Calculated properties

Mo [Im-3m], F hopping between interstitial positions by r2SCAN+rVV10 + harmonic transition-state theory on rescaled r2SCAN geometries and vibrations (remark: not checked against measurements; most of the impurity would be trapped at vacancies, so a measured diffusivity would be lower) => log10 of the diffusivity in m²/s (100 °C) -9.7, log10 of the diffusivity in m²/s (400 °C) -8.5, log10 of the diffusivity in m²/s (800 °C) -7.9, activation energy of diffusion (Arrhenius slope at 400 °C) 0.19 eV, log10 of the diffusion prefactor D0 in m²/s (400 °C) -7.0
Al [Fm-3m], O migration by the interstitial mechanism by PBEsol + harmonic transition-state theory on rescaled r2SCAN geometries and vibrations (remark: the same calculation in r2SCAN missed its lab check on diffusivities) => log10 of the diffusivity in m²/s (100 °C) -20.5, log10 of the diffusivity in m²/s (400 °C) -14.0, log10 of the diffusivity in m²/s (800 °C) -11.0, activation energy of diffusion (Arrhenius slope at 400 °C) 1.08 eV, log10 of the diffusion prefactor D0 in m²/s (400 °C) -5.9
added hydrogen atom in amorphous Ti60Ni40, averaged over cells, tunneling neglected by RPBE + harmonic transition-state theory on rescaled r2SCAN geometries and vibrations (remark: the same calculation in r2SCAN missed its lab check on diffusion barriers; for H in metallic glasses such barriers are mostly above the measured ones; a learned potential made the glass; may be off by several orders of magnitude) => log10 of the diffusivity in m²/s (25 °C) -16.2, log10 of the diffusivity in m²/s (100 °C) -14.3, log10 of the diffusivity in m²/s (400 °C) -10.7
an extra F atom in amorphous TiN, mean over cells, no tunneling by RPBE + harmonic transition-state theory on rescaled r2SCAN geometries and vibrations (remark: not checked against measurements; a cell of the glass isn't fully settled; a most stable site has a host atom moved to another place, and a lower one may have been missed; for H in metallic glasses such barriers are mostly above the measured ones; a learned potential made the glass; may be off by several orders of magnitude) => log10 of the diffusivity in m²/s (25 °C) -54.1, log10 of the diffusivity in m²/s (100 °C) -44.6, log10 of the diffusivity in m²/s (400 °C) -27.8
W [Im-3m], He hopping between interstitial positions by RPBE + harmonic transition-state theory on rescaled r2SCAN geometries and vibrations (remark: not checked against measurements; rough, as the barrier is comparable to kT; most of the impurity would be trapped at vacancies, so a measured diffusivity would be lower) => log10 of the diffusivity in m²/s (100 °C) -8.0, log10 of the diffusivity in m²/s (400 °C) -7.6, log10 of the diffusivity in m²/s (800 °C) -7.5, activation energy of diffusion (Arrhenius slope at 400 °C) 0.06 eV, log10 of the diffusion prefactor D0 in m²/s (400 °C) -7.2
MoC [P-6m2], H hopping between interstitial positions, ∥ (001) plane, direction of lowest diffusivity, no quantum tunneling by r2SCAN+rVV10 + harmonic transition-state theory on rescaled r2SCAN geometries and vibrations (remark: not checked against measurements; the barrier along one axis is at rougher settings; one hop wasn't confirmed by a DFT saddle, so a barrier may be higher) => log10 of the diffusivity in m²/s (100 °C) -22.4, log10 of the diffusivity in m²/s (400 °C) -15.0, log10 of the diffusivity in m²/s (800 °C) -11.6, activation energy of diffusion (Arrhenius slope at 400 °C) 1.23 eV, log10 of the diffusion prefactor D0 in m²/s (400 °C) -5.8
Nb [Im-3m], H migration by the interstitial mechanism, no tunneling by RPBE + harmonic transition-state theory on rescaled r2SCAN geometries and vibrations (remark: the same calculation in r2SCAN missed its lab check on activation energies; rough, as the barrier is comparable to kT) => log10 of the diffusivity in m²/s (100 °C) -8.6, log10 of the diffusivity in m²/s (400 °C) -7.7, log10 of the diffusivity in m²/s (800 °C) -7.3, activation energy of diffusion (Arrhenius slope at 400 °C) 0.14 eV, log10 of the diffusion prefactor D0 in m²/s (400 °C) -6.7
Co [Fm-3m], O hopping between interstitial positions, spin-polarized, FM order by r2SCAN + harmonic transition-state theory on rescaled RPBE geometries and vibrations (remark: the same calculation in RPBE missed its lab check on diffusivities; this functional tends to overestimate metals' moments) => log10 of the diffusivity in m²/s (100 °C) -23.6, log10 of the diffusivity in m²/s (400 °C) -15.9, log10 of the diffusivity in m²/s (800 °C) -12.4, activation energy of diffusion (Arrhenius slope at 400 °C) 1.27 eV, log10 of the diffusion prefactor D0 in m²/s (400 °C) -6.4
an extra N atom in amorphous TaN, mean over cells, no tunneling by RPBE + harmonic transition-state theory on rescaled r2SCAN geometries and vibrations (remark: not checked against measurements; the glass itself settled at a site, which makes this unsure; a most stable site has a host atom moved to another place, and a lower one may have been missed; exchange with the host's own atoms wasn't searched, and may be easier; for H in metallic glasses such barriers are mostly above the measured ones; a learned potential made the glass; may be off by several orders of magnitude) => log10 of the diffusivity in m²/s (25 °C) -54.6, log10 of the diffusivity in m²/s (100 °C) -44.9, log10 of the diffusivity in m²/s (400 °C) -27.7
Al3Sc [Pm-3m], N hopping between interstitial positions by PBEsol + harmonic transition-state theory on rescaled r2SCAN geometries and vibrations (remark: not checked against measurements) => log10 of the diffusivity in m²/s (100 °C) -21.4, log10 of the diffusivity in m²/s (400 °C) -14.7, log10 of the diffusivity in m²/s (800 °C) -11.6, activation energy of diffusion (Arrhenius slope at 400 °C) 1.11 eV, log10 of the diffusion prefactor D0 in m²/s (400 °C) -6.4
Mo3Si [Pm-3n], H hopping between interstitial positions, ignoring quantum-mechanical tunneling by RPBE + harmonic transition-state theory on rescaled r2SCAN geometries and vibrations (remark: not checked against measurements) => log10 of the diffusivity in m²/s (100 °C) -9.9, log10 of the diffusivity in m²/s (400 °C) -8.4, log10 of the diffusivity in m²/s (800 °C) -7.8, activation energy of diffusion (Arrhenius slope at 400 °C) 0.24 eV, log10 of the diffusion prefactor D0 in m²/s (400 °C) -6.7
added hydrogen atom in amorphous Ti42Si8N50, averaged over cells, tunneling neglected by r2SCAN + harmonic transition-state theory (remark: not checked against measurements; the glass itself settled at a site, which makes this unsure; for H in metallic glasses such barriers are mostly above the measured ones; a learned potential made the glass; may be off by several orders of magnitude) => log10 of the diffusivity in m²/s (25 °C) -37.4, log10 of the diffusivity in m²/s (100 °C) -31.1, log10 of the diffusivity in m²/s (400 °C) -20.0
TiSi [Pnma], C hopping between interstitial positions, in the direction of most rapid transport, [010] by r2SCAN+rVV10 + harmonic transition-state theory on rescaled r2SCAN geometries and vibrations (remark: not checked against measurements; reaching this path from the most stable site may cost more) => log10 of the diffusivity in m²/s (100 °C) -27.2, log10 of the diffusivity in m²/s (400 °C) -18.1, log10 of the diffusivity in m²/s (800 °C) -13.8, activation energy of diffusion (Arrhenius slope at 400 °C) 1.52 eV, log10 of the diffusion prefactor D0 in m²/s (400 °C) -6.7
NiSi [Pnma], B hopping between interstitial positions, [010] direction, where diffusivity is lowest by RPBE + harmonic transition-state theory on rescaled r2SCAN geometries and vibrations (remark: not checked against measurements; a lower path may have been missed; most of the impurity would be trapped at vacancies, so a measured diffusivity would be lower) => log10 of the diffusivity in m²/s (100 °C) -24.6, log10 of the diffusivity in m²/s (400 °C) -16.6, log10 of the diffusivity in m²/s (800 °C) -12.9, activation energy of diffusion (Arrhenius slope at 400 °C) 1.34 eV, log10 of the diffusion prefactor D0 in m²/s (400 °C) -6.6
Ta2N [P-31m], H hopping between interstitial positions, along [001], the slowest diffusion direction, tunneling neglected by r2SCAN+rVV10 + harmonic transition-state theory on rescaled r2SCAN geometries and vibrations (remark: not checked against measurements; reaching this path from the most stable site may cost more) => log10 of the diffusivity in m²/s (100 °C) -18.8, log10 of the diffusivity in m²/s (400 °C) -13.1, log10 of the diffusivity in m²/s (800 °C) -10.6, activation energy of diffusion (Arrhenius slope at 400 °C) 0.93 eV, log10 of the diffusion prefactor D0 in m²/s (400 °C) -6.2
WC [P-6m2], H hopping between interstitial positions, tunneling neglected, along the fastest direction [001] by PBEsol + harmonic transition-state theory on rescaled r2SCAN geometries and vibrations (remark: not checked against measurements) => log10 of the diffusivity in m²/s (100 °C) -10.9, log10 of the diffusivity in m²/s (400 °C) -8.4, log10 of the diffusivity in m²/s (800 °C) -7.2, activation energy of diffusion (Arrhenius slope at 400 °C) 0.42 eV, log10 of the diffusion prefactor D0 in m²/s (400 °C) -5.3